| Compound | Symmetry | System | Functional | Remark | top zone-centre optical mode [cm-1] | experimental value |
|---|---|---|---|---|---|---|
| rutile SnO<sub>2</sub> | P4<sub>2</sub>/mnm, no. 136 | (001) plane strained biaxially by +1.5% | DFT (PBEsol) | without LO-TO splitting | 708 | unstrained SnO2 (rutile, P42/mnm): highest zone-centre phonon 776 cm⁻¹ (single crystal, B2g, Raman) |